Simulation summary

Within r2SCAN+rVV10, layered hexagonal (held flat) AlN with B on 4.17% of the cation sites and La on 4.17% of the cation sites (stress-free, one quasi-random Al44B2La2N48 cell) (remark: not checked against measurements) is found to have an energy referenced to the wurtzite polymorph of 300.6 meV per formula unit.
Within r2SCAN+rVV10, a short-circuited TiN(111)/Al<sub>0.67</sub>Sc<sub>0.33</sub>N(0001)/TiN(111) capacitor with a wurtzite film and Ti-terminated electrodes (8 cation planes thick, ordered alloy with zigzag chains of the rarer cation, rock-salt TiN strained to fit the film, abrupt single-domain model, polarized from bottom to top, with one added N atom in the layer of cation plane 6 from the bottom, one per 55 Å², neutral cell, planes counted from the interface that the polarization points away from) (remark: not checked against measurements; the electrode is strained by up to 5.6%) is found to have an out-of-plane component of the cation–anion relative polar displacement for cation layer 7 of 0.44 Å and an out-of-plane component of the cation–anion relative polar displacement for cation layer 8 of 0.49 Å.
Within PBEsol on rescaled r2SCAN geometries, a free-standing 0.48 nm diameter [100] nanowire of purple plague (Fm-3m) (6 atoms per unit cell, composition Al<sub>4</sub>Au<sub>2</sub>) is found to have a DOS at E<sub>F</sub> of 0.601 states/(eV atom).
Within r2SCAN+rVV10, an O atom (bonded to C, and to Hf of the surface) of intact adsorbed CO2 on bare monoclinic HfO2(001) (coverage 0.95 per nm²) (remark: the surface is metastable, as it has a lower form) is found to have an O–C bond length of 1.25 Å, a d(O–Hf_surf) of 2.29 Å and a Δz above the uppermost heavy atom of the adsorbate-free surface of 0.8 Å.
Within HISS, Rh on Hf's site in HfZrO4 (Pc) (net spin 1 μB at charge -2 and 0 μB at charge -3, in a metastable form at charge -3) (remark: a lower electronic state was found; such values missed their lab check) is found to have a vertical photoionization energy for electron emission from charge state -3 of 2.41 eV.
C on S's site next to C on S's site in 2H-MoS2 (P63/mmc) (2H polytype, at the measured lattice, charge -1, D3h symmetry, local vibrational mode: the 5th highest of 5, mostly of atoms other than the defect's C and C, in a phonon gap) was studied in r²SCAN (remark: its lab check passed, but had no case like this), where its Δω<sub>harm</sub> (¹²C→¹³C at both defect C atoms) equals -0.5 cm^-1.
One impact of a neutral 25 eV Ar atom on monolayer WSe<sub>2</sub> (perpendicular impact, aimed 1.12 Å laterally from a surface Se at the very top and 1.16 Å from a W atom 1.7 Å beneath the top, 0 K slab, at the instant of greatest force on the projectile) was studied in r²SCAN (remark: not checked against measurements; one trajectory, not a mean), where its potential energy relative to the slab at rest and the projectile at infinity equals 12.19 eV.
A nearest-neighbor V<sub>O</sub>–Ge<sub>Zr</sub> pair in monoclinic zirconia (charge +1, spin 1/2, on the O site with 3 Zr at a mean 2.09 Å, about C1 symmetry, nucleus: Zr with 7 O at 2.06 to 2.28 Å, 3.72 Å from the atom with the most spin) was studied in r2SCAN on HSE06 geometries (remark: this charge is never the stable one; the isotropic part is numerically unsure by about 3 MHz; the isotropic part lacks core polarization; in a test radical the isotropic part was over 25% off the all-electron value), where its a<sub>iso</sub>(⁹¹Zr) equals -4.00 MHz.
Within r2SCAN+rVV10, a surface N atom (bonded to 2 Si, and to Si of the adsorbate; 0.1 Å below the adsorbate-free surface's top heavy atom) beside reacted SiMe2(NMe2)2 (split into C6H17N2Si (on N and Si) and H (on N)) on bare β-Si3N4(0001) (coverage 0.67 per nm²) (remark: the surface is metastable, as it has a lower form; other products may be lower) is found to have a minimum N–Si bond length of 1.73 Å, a longest N–Si bond length of 1.83 Å and a substrate–adsorbate bond distance d(N–Si) of 1.89 Å.
an unbroken Al-Sn bond near the interface between amorphous Al<sub>2</sub>O<sub>3</sub> and SnO(001) (0.7 Å into the SnO from interface 1, total charge 0, reaction: Al-Sn + HCl → Al-Cl + H-Sn) was studied in HISS (remark: one path at one site in one model; not checked against measurements), where its forward reaction barrier equals 1.26 eV, its activation energy of the reverse reaction equals 0.84 eV and its reaction energy, ΔE equals 0.42 eV.
Within r2SCAN+rVV10 on rev-vdW-DF2 geometries, an ordered monolayer of the carboxylic acid C9H18O2 (R-COOH → RCOO* + ½ H2, R = octyl) on bare TiC(100) (3.57 molecules per nm², 1 per cell) (remark: not checked against measurements) is found to have a reaction energy per molecule relative to the uncoated surface and gas-phase molecules (negative = favorable) of -1.68 eV and a Φ<sub>bare</sub> of 4.57 eV.
Within optB86b-vdW on r2SCAN geometries, the Mo<sub>Al</sub> defect in platinum dialuminide (Fm-3m) (element-rich limits at μ<sub>i</sub> = μ<sub>i</sub>(pure element) or where a vacancy formation energy reaches zero, other compounds neglected) (remark: not checked against measurements) is found to have a Mo impurity formation energy in the Pt-rich limit, referenced to bulk Mo of 1.08 eV and a Mo impurity formation energy in the Al-rich limit, referenced to bulk Mo of 2.41 eV.
A nearest-neighbor V<sub>N</sub>–Zr<sub>Al</sub> pair in wurtzite aluminum nitride (P6<sub>3</sub>mc) (charge -1, spin 1/2, about Cs symmetry, nucleus: Al with 3 N at 1.92 to 1.95 Å, 2.85 Å from the atom with the most spin, mean of 2 alike) was studied in PBEsol on HSE06 geometries, where its ²⁷Al C<sub>Q</sub> equals -4.35 MHz and its Voronoi spin population of the atom equals 0.135 electrons.
Within G0W0@ωB97X-D3(BJ)//ωB97X-D3(BJ), gaseous CoOCl2 (name: dichlorooxocobalt) (remark: not checked against measurements) is found to have a binding energy of occupied level 19 counted down from the HOMO, degenerate levels counted once of 16.5 eV, a binding energy of occupied level 20 counted down from the HOMO, degenerate levels counted once of 17.0 eV, a binding energy of occupied level 21 counted down from the HOMO, degenerate levels counted once of 25.3 eV, a binding energy of occupied level 22 counted down from the HOMO, degenerate levels counted once of 29.3 eV and a binding energy of occupied level 23 counted down from the HOMO, degenerate levels counted once of 31.1 eV.
Within HSE06, an O vacancy with added Cl near the interface of HfO2/SiO2 on Si(001) (0.1 Å into the amorphous SiO2 from interface 1, the upper (001) face of Si against SiO2) (remark: one site in one model; the passivant doesn't stay bonded at the defect; its rebonding leaves an atom further out short of a bond; this method missed its lab check) is found to have a 29Si isotropic hyperfine interaction at the main spin-bearing atom, charge state 0 of -176.8 MHz.
A nearest-neighbor V<sub>O</sub>–La<sub>Hf</sub> pair in hafnon (hafnium silicate) (net charge 0, electron spin 1/2, roughly Cs local symmetry) was studied in r2SCAN on HSE06 geometries (remark: this charge is never the stable one), where its total spin-up minus spin-down population of the Hf atoms equals 0.06 electrons, its total spin-up minus spin-down population of the La atoms equals 0.08 electrons, its total spin-up minus spin-down population of the O atoms equals 0.32 electrons and its total spin-up minus spin-down population of the Si atoms equals 0.55 electrons.
Within BEEF-vdW on rescaled rev-vdW-DF2 geometries, outward diffusion of H at the Al/Rh-terminated RhAl(110) surface (the most weakly bound atom of an adsorbed layer of 10.6 H atoms/nm² (8 per cell), with the others left on the surface, from its most stable site 2.15 to 4.3 Å deep to that up to 2.15 Å deep) (remark: not checked against measurements; not the effective barrier, as the route passes a lower minimum that would trap the atom) is found to have a saddle-point energy relative to the initial site, ZPE not included of 0.15 eV.
Within DD-r2SCAN, a nearest-neighbor V<sub>In</sub>–Zn<sub>In</sub> pair in bixbyite indium oxide (at In sites with 6 O neighbors (average 2.18 Å) and 6 O neighbors (average 2.19 Å), spin moment 2 μB in the 0 charge state and 1 μB in the -1 charge state) is found to have a total mass-weighted distortion ΔQ (0/-1) of 4.49 amu^½ Å and a maximum atomic displacement between charge states 0 and -1 of 0.55 Å.
Within PBEsol, perovskite SrHfO<sub>3</sub> with 1 Hf replaced by Ce in a supercell of 8 formula units (zero-stress P-1 structure, a<sub>pc</sub> ≤ b<sub>pc</sub> ≤ c<sub>pc</sub>, single domain, fixed strain, T = 0 K) (remark: not checked against measurements) is found to have a relative permittivity ε<sub>r</sub> in the a direction from the D–E chord between ±1 MV/cm of 34.5, a dielectric polarisation induced along a by a 1 MV cm⁻¹ field of 2.96 μC/cm2 and an energy storage density (ESD) for a field of 1 MV/cm parallel to a of 1.48 J/cm³.
Within HSE06-D3(BJ)//r2SCAN+rVV10, the ligand transfer F* + HBr → Br* + HF, which hands Br to a top Ca atom (originally bonded to 7 F) on CaF<sub>2</sub>(111) surface (1.52 nm² slab cell) (remark: not checked against measurements) is found to have a most strongly bound state energy found, relative to the isolated reactants of -1.12 eV and a reaction energy from the most strongly bound state found to the separated products of 0.67 eV.
Within r2SCAN on HSE06 geometries, Co on Ti's site in anatase TiO2 (I41/amd) (charge -1, spin 2, about Cs symmetry, nucleus: O with 2 Ti at 1.87 to 1.88 Å and 1 Co at 2.09 Å, 2.09 Å from the atom with the most spin) is found to have a ¹⁷O nuclear quadrupole coupling e²Qq/h of 1.58 MHz and a Voronoi spin population of the atom of 0.100 electrons.
Within r2SCAN ΔSCF on HSE06 geometries, an O atom (bonded to 1 Si at 1.60 Å and 1 Al at 1.76 Å with an angle of 131°; 5.1 Å from the defect's centre; 0.5 Å into the amorphous Al2O3 from the interface) at an O vacancy (charge 0; 2.6 Å into the amorphous Al2O3 from the interface) in a stack of amorphous Al<sub>2</sub>O<sub>3</sub> film on amorphous SiO<sub>2</sub> (remark: atoms' shifts narrowly missed their lab check; one small model of the interface) is found to have an O 1s chemical shift from the average binding energy in the bulk-like region of the amorphous Al<sub>2</sub>O<sub>3</sub> in the absence of the defect of -0.51 eV.
Within LAK on r2SCAN geometries, a Zn atom (bonded to 4 O; to 5 O without the defect; 2.66 Å from the defect) at an O vacancy with one H 4.0 Å away (charge -1; as H on metal; the missing O was bonded to 2 In and 2 Zn; the metals nearest to the vacant site are In at 1.3 Å, In at 1.7 Å, In at 2.8 Å, Zn at 3.8 Å and Ga at 3.8 Å) in amorphous indium gallium zinc oxide with an atomic ratio of In:Ga:Zn = 3:1:2 (remark: such values missed their lab check; a learned potential made the glass; metals trap two of the electrons, and in HSE06 such forms are almost never as stable as charge +1) is found to have a C_Q(⁶⁷Zn) of -14.8 MHz.
Within r2SCAN+rVV10, the reaction GeH3SiH3(g) + H* → SiH3* + GeH4(g) (exchange with a surface group; the molecule's Si atom gives one of its own H atoms to the leaving group, and takes the surface's) at a surface Ge atom on H-passivated Ge(001)-(2×1) (in-plane supercell area 2.56 nm²) is found to have a d(Si–Ge) at the TS (bond formed) of 3.28 Å, a d(Si–H) at the TS (bond formed) of 2.31 Å, a d(H–Ge) at the TS (bond formed) of 1.55 Å, a transition-state interatomic distance of the Si–Ge bond broken in the reaction of 3.45 Å, a transition-state interatomic distance of the Si–H bond broken in the reaction of 2.24 Å and a transition-state interatomic distance of the Ge–H bond broken in the reaction of 1.56 Å.
One H2O molecule in amorphous Nb<sub>2</sub>O<sub>5</sub> network (solute at rest in its lowest-energy site in one amorphous cell, centred 1.66 Å from the nearest atom of the solute-free host, minimum solute–host separation r(H–O) = 1.54 Å) was studied in r2SCAN+rVV10 (remark: a learned potential made the glass; bonds of the glass change; for the intact gas, which may also react with the glass; counted from a lower form of the glass), where its 7th highest harmonic normal-mode frequency of the gas species with the glass network fixed equals 490 cm^-1, its 8th highest harmonic normal-mode frequency of the gas species with the glass network fixed equals 290 cm^-1 and its 9th highest harmonic normal-mode frequency of the gas species with the glass network fixed equals 150 cm^-1.
Within ωB97M-V/SMD//B3LYP-D4, Si–O bond cleavage in Si(OSiH<sub>3</sub>)<sub>3</sub>-OH (a cluster model of SiO<sub>2</sub>) by NH<sub>3</sub> in aqueous solution (associative pathway, 3 additional explicit waters, etchant concentration 1 mol/L) (remark: this method missed its lab check) is found to have a G<sub>rel</sub> of the 4th TS (Si–O bond-breaking step, 25 °C, separated reactants as reference) of 98.9 kJ/mol and a Gibbs free energy change from the separated reactants to the product complex at 25 °C of 73.0 kJ/mol.
the gas-phase ion-pair formation e⁻ + Si(OMe)3(dmp) → Si(OMe)2(dmp)⁺ + OCH3⁻ + e⁻ (dmp: 3-dimethylaminopropyl) was studied in ωB97M-V//ωB97X-D3(BJ) (remark: not checked against measurements), where its thermodynamic energy threshold E<sub>thr</sub> at 0 K equals 7.19 eV.
aqueous [GeCl<sub>2</sub>(OH)<sub>2</sub>(H<sub>2</sub>O)] + 2 H⁺ + 2 e⁻ ⇌ [GeCl<sub>2</sub>(H<sub>2</sub>O)] + 2 H<sub>2</sub>O was studied in ωB97M-V/SMD//B3LYP-D4 with no outer waters (remark: this method missed its lab check; the method's mean absolute error on like measurements is 0.49 V), where its standard reduction potential E° versus the standard hydrogen electrode equals 0.03 V.
Within RPBE on rescaled r2SCAN geometries, the Al-P pair (Al on Ru's site and P on Ru's site) in Ru (P63/mmc) (96-site supercell, 4.61 Å apart, on lattice sites 4.69 Å apart, sharing 2 host neighbours) (remark: the same calculation in r2SCAN missed its lab check on indium's pairs in Cu and Ag; the interaction reaches far, so further shells and periodic images may matter) is found to have a binding energy (positive for attraction) of 0.050 eV.
Within LAK on r2SCAN geometries, a Zn atom (bonded to 4 O; 3.18 Å from the defect) at an O vacancy with one H 2.6 Å away (charge -1; as H on metal; the missing O was bonded to 2 In and 2 Zn; the metals nearest to the vacant site are Zn at 1.6 Å, In at 1.9 Å, In at 2.1 Å, Zn at 2.5 Å and Zn at 3.5 Å) in amorphous indium gallium zinc oxide with an atomic ratio of In:Ga:Zn = 2:1:1 (remark: such values missed their lab check; a learned potential made the glass; metals trap two of the electrons, and in HSE06 such forms are almost never as stable as charge +1; the sign means little, as η is near 1) is found to have a C_Q(⁶⁷Zn) of -20.4 MHz.
Within PBE0-D3(BJ)//ωB97X-D3(BJ), the gas-phase protolysis Si(CH3)3(N(CH3)2) + CH3C(O)OH → Si(CH3)3(OC(CH3)(O)) + HN(CH3)2 (remark: the same calculation in ωB97M-V missed its lab check on activation energies) is found to have an enthalpic barrier at 298 K from infinitely separated reactants along the singlet reaction path of 10.2 kJ/mol.
A Ni atom (in C5H5Ni; bonded to 5 C, and to 3 Si of the surface) of the adsorbed product of the step Si-H* + NiCp2 → Si-Ni(C5H5)* + CpH on 2×1-reconstructed Si(100) slab with both atoms of every dimer singly H-terminated (adsorption density 0.85 nm⁻²) was studied in PBEsol ΔSCF on r2SCAN+rVV10 geometries (remark: not checked against measurements; the product may have lower forms; less sure for a transition metal in a compound), where its E<sub>B</sub>(Ni 2p3/2) − E<sub>B</sub>(Ni 2p3/2 of Ni bonded to 4 C in gas-phase Ni(CO)<sub>4</sub>) equals -3.74 eV.